Calculated properties

MoSeTe [P3m1], neutral Te vacancy (site 1 of 4), 36-atom cell | rev-vdW-DF2 | average outward displacement of the defect's nearest neighbors -0.029 Å | displacement d$_{max}$ of the most displaced host atom 0.037 Å
α-Ge$_{3}$N$_{4}$, point defect V$_\text{N}^{×}$ (site 3 of 4), cell size N$_{atoms}$ = 28 | PBEsol | average outward displacement of the defect's nearest neighbors -0.095 Å | displacement d$_{max}$ of the most displaced host atom 0.213 Å
AlBNP [P3m1, no. 156], point defect V$_\text{B}^{×}$, cell size N$_{atoms}$ = 36 | PBE+D3(BJ) | average outward displacement of the defect's nearest neighbors -0.069 Å | displacement d$_{max}$ of the most displaced host atom 0.406 Å
LaAl$_{2}$Pb$_{2}$ [P$\bar{3}$m1, no. 164], point defect Al$_\text{Pb}^{×}$, cell size N$_{atoms}$ = 30 | PBE | average outward displacement of the defect's nearest neighbors -0.318 Å | displacement d$_{max}$ of the most displaced host atom 0.657 Å